crystal, symmetry, case, method, volume [A^3/atom]
W3NbS3Se5, Cm, uniaxial [001] strain of -0.5%, GFN1-xTB (tight binding), 17.7
NiGdTmP2, P6_3mc, -, PBE+U, 19.1
ordered InCl0.25I0.75, P3m1, -, PBE+D3(BJ), 36.9
PdPtGeSi, Pmn2_1, -, DFT-PBE, 16.0